| compound | symmetry | system | theory | net magnetic moment [μB per atom] |
|---|---|---|---|---|
| B2Co9Ge4 | No. 121 | +4.5% [001] uniaxial strain, lateral dimensions fixed | PBEsol | 0.34 |